- Sr(111) on Y-ended YB2(0001) (aluminium diboride structure): r2SCAN+rVV10 interfacial cleavage energy 1.25 J/m^2, W_ad (capped at 2γ_metal) 0.86 J/m^2, contact angle 0 deg, metal–substrate distance 3.51 Å